Simulation summary

PBE0-D3(BJ) predicts that the gas-phase reaction IrH(PF3)4 → IrH(PF3)3 + PF3 has a Ir-P distance to the leaving ligand in the reactant of 2.228 Å, a total Wiberg-Mayer bond order to the leaving ligand of 0.65, a relaxed force constant of the bond that breaks of 254 N/m, a Bader charge on the leaving ligand in the reactant of 0.11 e and an electronic dissociation energy to unrelaxed fragments of 263 kJ/mol.